First-principles data

1. BaAsP2 (space group P-1): B3PW91 mixing energy relative to BaP3 and BaAs3 in the C2/m structure 12.47 meV per atom